{"formula": "SnS₂", "sg": "P3̄m1", "case": "1T polytype, in tension along [2-1-10], other stresses relaxed", "xc": "rev-vdW-DF2", "remark": "past the first instability in r2SCAN+rVV10", "true stress at 17.5% elongation [GPa]": 9.60, "true stress at 20% elongation [GPa]": 10.1, "true stress at 22.5% elongation [GPa]": 10.4, "true stress at 25% elongation [GPa]": 10.6, "true stress at 27.5% elongation [GPa]": 10.7, "true stress at 30% elongation [GPa]": 10.6}
{"formula": "Cu", "sg": "Fm-3m", "case": "ordered alloy with Ni on 1 of 16 Cu sites, neutral Cu15Ni cell of symmetry Im-3m, in tension along [110], other stresses relaxed", "xc": "r2SCAN", "true stress at 10% elongation [GPa]": 5.11}
{"formula": "IrAl3", "sg": "P63/mmc", "case": "Na3As-type structure, in tension along [2-1-10], other stresses relaxed", "xc": "r2SCAN", "remark": "past the first instability in r2SCAN", "true stress at 20% elongation [GPa]": 22.8, "true stress at 22.5% elongation [GPa]": 22.8, "true stress at 25% elongation [GPa]": 22.6, "true stress at 27.5% elongation [GPa]": 22.2}
{"formula": "W", "sg": "Im3̄m", "case": "ordered substitutional alloy with S occupying 1/16 of the W sites, neutral W15S cell of symmetry P4mm, in tension along [100], other stresses relaxed", "xc": "r2SCAN", "remark": "the cell distorts with no load, and only one orientation of that was followed", "true stress at 1% elongation [GPa]": 3.48, "true stress at 2.5% elongation [GPa]": 8.21, "true stress at 5% elongation [GPa]": 14.9, "true stress at 7.5% elongation [GPa]": 20.2, "true stress at 8.8% elongation [GPa]": 21.9, "true stress at 10% elongation [GPa]": 23.1}
{"formula": "BeSe", "sg": "F4̄3m", "case": "in tension along [110], other stresses relaxed", "xc": "r2SCAN", "true stress at 1% elongation [GPa]": 1.38, "true stress at 2.5% elongation [GPa]": 3.31, "true stress at 5% elongation [GPa]": 6.13, "true stress at 7.5% elongation [GPa]": 8.54, "true stress at 10% elongation [GPa]": 10.5, "true stress at 12.5% elongation [GPa]": 12.2}
{"formula": "ZrN", "sg": "Fm3̄m", "case": "in uniaxial strain normal to (100), lateral lattice held", "xc": "PBEsol", "true stress at 1.2% elongation [GPa]": 6.38, "true stress at 3% elongation [GPa]": 14.4, "true stress at 6% elongation [GPa]": 24.5, "true stress at 9% elongation [GPa]": 30.9}
{"formula": "TaAl3", "sg": "I4/mmm", "case": "D022 structure, under a constant hydrostatic pressure of 4 GPa, in tension along [100], other stresses relaxed, stress and strain counted from the hydrostatic state", "xc": "RPBE", "true stress at 1% elongation [GPa]": 2.14, "true stress at 2.5% elongation [GPa]": 5.29, "true stress at 5% elongation [GPa]": 10.3, "true stress at 7.5% elongation [GPa]": 14.7, "true stress at 10% elongation [GPa]": 18.2, "true stress at 12.5% elongation [GPa]": 20.8}
{"formula": "AlTi", "sg": "P4/mmm", "case": "L10 structure, in tension along [100], other stresses relaxed", "xc": "PBEsol", "true stress at 1% elongation [GPa]": 1.15, "true stress at 2.5% elongation [GPa]": 3.03, "true stress at 5% elongation [GPa]": 6.18, "true stress at 7.5% elongation [GPa]": 9.30, "true stress at 10% elongation [GPa]": 12.2, "true stress at 12.5% elongation [GPa]": 14.8}
{"formula": "LiF", "sg": "Fm-3m", "case": "in tension along [110], other stresses relaxed", "xc": "PBEsol", "remark": "past the first instability in r2SCAN", "true stress at 15% elongation [GPa]": 11.4, "true stress at 17.5% elongation [GPa]": 12.1, "true stress at 20% elongation [GPa]": 12.6, "true stress at 22.5% elongation [GPa]": 12.9, "true stress at 25% elongation [GPa]": 13.0, "true stress at 27.5% elongation [GPa]": 13.0}
{"formula": "Si", "sg": "P63/mmc", "case": "hexagonal-diamond structure, in tension along [0001], other stresses relaxed", "xc": "PBEsol", "true stress at 1% elongation [GPa]": 1.96, "true stress at 2.5% elongation [GPa]": 4.77, "true stress at 5% elongation [GPa]": 9.08, "true stress at 7.5% elongation [GPa]": 12.9, "true stress at 10% elongation [GPa]": 16.0, "true stress at 12.5% elongation [GPa]": 18.4}
{"formula": "Pd₂Si", "sg": "P6̄2m", "case": "Fe2P-type structure, in tension along [10-10], other stresses relaxed", "xc": "PBEsol", "remark": "past the first instability in r2SCAN", "true stress at 35% elongation [GPa]": 14.6, "true stress at 37.5% elongation [GPa]": 15.0, "true stress at 40% elongation [GPa]": 15.5, "true stress at 42.5% elongation [GPa]": 16.3, "true stress at 45% elongation [GPa]": 17.2, "true stress at 47.5% elongation [GPa]": 17.9}
{"formula": "Mo5Si3", "sg": "I4/mcm", "case": "W5Si3-type structure, in tension along [001], other stresses relaxed", "xc": "r2SCAN", "remark": "past the first instability in r2SCAN", "true stress at 10% elongation [GPa]": 22.6, "true stress at 12.5% elongation [GPa]": 24.7, "true stress at 15% elongation [GPa]": 25.7, "true stress at 17.5% elongation [GPa]": 26.6, "true stress at 20% elongation [GPa]": 27.5, "true stress at 22.5% elongation [GPa]": 28.0}